First-principles data

Task: estimate the hybrid DFT (HSE06) result for the Li-Mg-Zn-Al compound Li3MgZn6Al2 (R3m) (remark: doubtful).
Answer: formation energy referenced to the R-3m phases of Mg2Zn3Al and Li2Zn3Al -17.19 meV atom⁻¹